DFT results

When the indium oxide In$_{3}$O$_{2}$ in #166 (spin-orbit: if heavy) is calculated with linear response in r2SCAN, the electron-phonon coupling constant λ is 0.60.